Calculated properties

formula & case & experiment & theory & total (electronic + ionic) dielectric constant \\
\hline
double perovskite BYNO & in the unit cell of Ba₂ScNbO₆ & unstrained Ba2YNbO6 (Fm-3m): static permittivity = 29 (ceramic, 300 K, at 4.9 GHz) & PBE & 41.9 \\